hexagonal La2O3 (P-3m1), Mn on La's site, charge +1, spin 3/2, about Cs symmetry, nucleus: La with 7 O at 2.36 to 2.70 Å, 3.95 Å from the atom with the most spin, mean of 2 alike / DD-PBE0 on HSE06 geometries (remark: hardly checked against measurements for such a metal; this charge is never the stable one; the isotropic part lacks core polarization) / isotropic ¹³⁹La hyperfine coupling a: -0.45 MHz / axial ¹³⁹La hyperfine coupling b (A∥ = a + 2b): -0.43 MHz